Computed values

Crystal  Space group  Method  Result
orthorhombic hafnium titanium nitride Hf2TiN2  Pnma  DFT (r2SCAN)  mean Bader atomic volume of hafnium 14.3 Å³; mean Bader atomic volume of titanium 12.6 Å³; mean Bader atomic volume of nitrogen 11.9 Å³
RbInMo2O8  Pnma  DFT (r2SCAN)  electron effective mass along the b axis 1.5 mₑ; electron m* (∥ a) 15 mₑ; c-axis electron effective mass 30 mₑ